Simulation summary

According to PBEsol, GaIn3Te4(100) [I-42m, tetragonal] (12.4-Å-thick slab) (remark: doubtful: the gap is so narrow that the bands may be crossed or inverted) has a computed VBM–CBM gap of 0.09 eV.

At the LDA level, a nanosheet of LuYCl6 [C2, monoclinic] (4L) shows an ionization energy of 8.32 eV.

According to PBE, the (110) surface of VMoNi4 [C2/m] (7.4 Å film) has an E_surf of 2.82 J/m2.

According to LDA, a phosphorus-on-selenium substitution (next to 3 Ta) in WTaSe4 [P-6m2, hexagonal] (site fraction 1/16) has a near-Fermi-level density of states (DOS, window half-width ≈ 0.4 eV) of 0.370 states/eV per atom.

At the HSE03 level, TiZrPb2O6 [P4mm, tetragonal] shows a computed VBM–CBM gap of 3.50 eV.

At the PBEsol level, a niobium-on-tungsten substitution in WSnNa2O6 [R-3, rhombohedral] (site fraction 1/4) shows an a-axis lattice constant of 5.510 Å, a c-axis lattice parameter of 13.61 Å, an average nearest-neighbor distance at the 6-coordinate dopant site of 1.964 Å and a per-atom volume change ΔV/V_0 of 1.305 %.

At the PBE level, PtFeSi4(11-20) [R-3m, rhombohedral] (7.6-Å-thick slab) (remark: doubtful) shows an electron work function of 4.80 eV.

According to LDA, a nanosheet of BiSbTe3 [R3m, rhombohedral] (3L) has a computed minimum direct band gap of 0.413 eV.

According to r2SCAN, an arsenic-on-selenium substitution in NaCl-type CaSe (site fraction 1/16) has an energy of substitution of 3.27 eV.

At the PBEsol level, a nanosheet of WCu2P2Cl2 (remark: doubtful) shows an ionization energy of 4.48 eV.

According to LDA, a nanosheet of 2H-VS2 (1-layer) has a net magnetic moment μ of 0.00 Bohr magnetons per atom.

According to rev-vdW-DF2, a zirconium-on-titanium substitution in rhombohedral TiBaO3 (+1% biaxial strain in the (0001) plane, 1/7 doping) (remark: doubtful: it includes the strain energy of another functional's geometry) has an energy of substitution of -0.83 eV.

According to PBE, Hg8Se3STe4 [P3m1, trigonal] has a computed VBM–CBM gap of 0.00 eV.

According to PBEsol, IrSbTe(100) [Pca2_1, orthorhombic] (6.4-Å-thick slab) has a mean NN distance of 2.579 Å, a z_max − z_min of the slab's atomic positions of 4.729 Å and a shortest interatomic distance d_min of 2.566 Å.

At the PBE+D3(BJ) level, ZrHf2Se6 [C2/m, monoclinic] shows a computed occupied-unoccupied gap of 0.169 eV.

At the PBEsol level, the (100) surface of InGaAlSb3 [Imm2] (4.4 Å film) shows an ionization energy of 4.85 eV.

According to PBEsol, Ag3Rh [Cmmm, orthorhombic] has a formation energy per atom of 0.18 eV atom⁻¹.

At the rev-vdW-DF2 level, TaTiGe2Si2(100) [C2, monoclinic] (6.4-Å-thick slab) shows a near-Fermi-level density of states (DOS, window half-width ≈ 0.2 eV) of 0.536 states/eV per atom.

At the MS2 level, Ga2Sc2Li(100) [P4/mbm, tetragonal] (6.9-Å-thick slab) shows an electron work function of 3.48 eV.

According to PET-OMat-S (machine-learned potential), WV4TaC6 [P-6, hexagonal] has a B_0 of 314 GPa.

According to HSE06, CoCs3F6 [Fm-3m, cubic] (remark: not the ground state) has a computed VBM–CBM gap of 0.00 eV.

At the MACE-MPA-0+D3(BJ) (machine-learned potential) level, a neutral sulfur antisite on the indium site (site 1 of 2) in InS [P-6m2, hexagonal] (32-atom cell, In-rich growth conditions) shows an energy of formation of 3.67 eV.

At the PBEsol+D3(BJ) level, a nanosheet of 4H-PbI2 [P6_3mc, hexagonal] (1-layer) shows a conduction band minimum below the vacuum level of 3.62 eV.

At the AM05 level, the (100) surface of HfPtGe2 [Pmn21] (5.7 Å film) shows a computed VBM–CBM gap of 0.00 eV.

According to optB88-vdW, Bi3SbSeTe5(010) [Cm, monoclinic] (4.3-Å-thick slab) (remark: doubtful: it includes the strain energy of another functional's geometry) has an E_surf of 0.38 J/m2.

At the PBEsol level, Ca substituting for Ba in BaAlSi [P-6m2] (1 in 8) shows a near-Fermi-level density of states (DOS, window half-width ≈ 0.4 eV) of 0.500 states/eV per atom.

According to LDA, a germanium-on-silicon substitution in Rh2LiSi2 [P4/mbm, tetragonal] (site fraction 1/12) has a near-Fermi-level density of states (DOS, window half-width ≈ 0.4 eV) of 0.263 states/eV per atom.

At the r2SCAN+SOC level, Ag substituting for Cu in CuZnS2 [P3m1] (under +2% of biaxial strain in the (0001) plane, 1 in 9) shows a near-Fermi-level density of states (DOS, window half-width ≈ 0.4 eV) of 0.487 states/eV per atom.

According to PBEsol, ReMoS2Te2(110) [Imm2, orthorhombic] (10.1-Å-thick slab) has a conduction band minimum below the vacuum level of 4.57 eV.

At the PBE level, Sn3Si [P3m1, trigonal] shows a V/N of 32.6 Å³/atom.

At the r2SCAN level, IrTiSi2(010) [P2_1/m, monoclinic] (8.0-Å-thick slab) shows a near-Fermi-level density of states (DOS, window half-width ≈ 0.2 eV) of 0.579 states/eV per atom.

Experiment gives bulk ZrO2 (tetragonal, P42/nmc) a band gap of 5.8 eV. At the LAK level, ZrO2(100) [P4_2/nmc, tetragonal] (10.8-Å-thick slab) shows a computed VBM–CBM gap of 4.05 eV.